Calculated properties

At the r²SCAN level, Br at infinite dilution in TiNb3C4 (space group Cmmm, No. 65) shows an E_sol(Br_C) of 3.42 eV, a heat of solution of bromine on the carbon sublattice at the solubility limit of 4.66 eV and a volume change per Br atom substituting for C of 15.5 Å^3. At the r²SCAN level, Br at infinite dilution in HfAl4C4 (space group P-3m1, No. 164) shows an E_sol(Br_C) of 0.88 eV, a heat of solution of bromine on the carbon sublattice at the solubility limit of 2.42 eV and a volume change per Br atom substituting for C of 13.9 Å^3.